With r2SCAN, we obtain for ZrNi4Sn (F-43m) an imaginary dielectric function ε2 (interband only) at 0.5 eV of 59, an imaginary dielectric function ε2 (interband only) at 0.75 eV of 43, an imaginary dielectric function ε2 (interband only) at 1 eV of 37, an imaginary dielectric function ε2 (interband only) at 1.25 eV of 59, an imaginary dielectric function ε2 (interband only) at 1.5 eV of 39 and an imaginary dielectric function ε2 (interband only) at 2 eV of 27.